Calculated properties

a-In–Ga–Zn–O with cation ratio In:Ga:Zn = 10:1:1, O atom (bonded to 3 In and 1 Ga; 2.75 Å from the defect) at an O vacancy holding one H (charge +1; as H on metal; the missing O was bonded to 2 In, 1 Ga and 1 Zn; nearest metals In at 2.1 Å, Zn at 2.2 Å, In at 2.2 Å, Ga at 2.4 Å and In at 3.6 Å) by HSE06 on r²SCAN geometries (remark: such values missed their lab check; a learned potential made the glass) -> ¹⁷O quadrupole coupling C_Q (eQV_zz/h) 2.85 MHz
clean ruthenium (0001) surface, ordered monolayer of the phosphonic acid C2H7O3P (R-PO(OH)2 → RPO3H* + ½ H2, R = ethyl), surface density 4.54 molecules per nm², 2 in each cell by BEEF-vdW on rev-vdW-DF2 geometries (remark: not checked against measurements) -> monolayer formation energy per molecule from the uncoated substrate and the vapor (negative values favorable) -1.55 eV, bare-surface work function Φ_0 5.23 eV
CH3C(O)CHCHCHCH* → CH3C(O)CHCCHCH* + H* on Ir(111) by harmonic transition-state theory on rev-vdW-DF2 (remark: this method missed its lab check on barriers) -> log10 k_fwd (s⁻¹) at 200 °C 9.8, log10 k_fwd (s⁻¹) at 300 °C 10.5, log10 k_fwd (s⁻¹) at 400 °C 10.9, base-10 logarithm of the per-site reverse rate constant in s⁻¹ at 300 °C and unit coverages 6.7
amorphous Si3N4 with surface densities of 4.3 NH2 and 4.3 NH per nm², tetrakis(dimethylamido)hafnium adsorbed on a full inhibitor layer of trichloro(propyl)silane (bound by Si(nPr)Cl3 + H* → SiC3H7Cl2* + HCl; 2.6 per nm²), 1.16 nm² surface unit cell by rev-vdW-DF2//r²SCAN+rVV10 (remark: not checked against measurements; one patch of a glass that a learned potential made; the slab has a lower form) -> adsorption energy of the intact molecule, negative when bound -0.69 eV
thermal-mode ALD Mo on Mo(110) (precursor: MoI4, co-reactant: (CH3)2NNH2), doses: 10 Pa for 2 s then 100 Pa for 10 s, with 5 s purges by a mean-field microkinetic model on RPBE//rev-vdW-DF2 (worse than guessing on published processes) (remark: this model missed its lab check; saturation is unsure, as dense layers rebuild the surface; unlimited, CVD-like growth from an endless supply of gas) -> net growth per cycle (GPC) of Mo at 200 °C 0.67 atoms/nm², net growth per cycle (GPC) of Mo at 300 °C 66 atoms/nm²
hydroxylated (101) face of α-cristobalite SiO2 with 4.9 OH nm⁻² present as single silanols, band of the scissor of SiH2 bonded to two O (one mode per cell) at the reacting site after the step O-SiH3* + H2O → O-SiH2(OH)* + H2 (earlier: SiH3(NiPr2) binds at O-H and loses NiPr2 as HNiPr2), 1.6 nm² supercell by rev-vdW-DF2 (remark: such values missed their lab check in r2SCAN+rVV10; the product may have lower forms) -> harm. freq. 943 1/cm
aqueous speciation reaction [TiO(C3H2O4)(H2O)3] + C3H4O4 = [Ti(C3H3O4)2(OH)2(H2O)] + H2O, ligand, in any protonation state: malonate by ωB97M-V/SMD//B3LYP-D4 with no outer waters (remark: not checked against measurements, and ωB97M-V/SMD's mean absolute error on binding constants is 8.1 log units) -> log K value for the reaction at 25 °C 0.5, standard Gibbs free energy change for the reaction at 25 °C -2.7 kJ mol⁻¹
gas-phase dissociative ionization e⁻ + La(SMe)3 → La(SMe)2⁺ + SMe + 2 e⁻ by B2GP-PLYP-D3(BJ)//ωB97X-D3(BJ) (remark: not checked against measurements) -> 0 K thermochemical threshold energy 9.13 eV